Computed values

compound; symmetry; system; theory; (S²σ/τ)_max at room temperature [×10¹⁰ W/(m K² s)]; (S²σ/τ)_max at T = 600 K [×10¹⁰ W/(m K² s)]; (S²σ/τ)_max at T = 900 K [×10¹⁰ W/(m K² s)]
As₂BaMgSr; Cmc2₁; free carriers (electrons); r2SCAN with spin–orbit coupling; 4.6; 15; 29
F₅K₂Y; Pnma; free carriers (electrons); r2SCAN with spin–orbit coupling; 3.1; 8.8; 15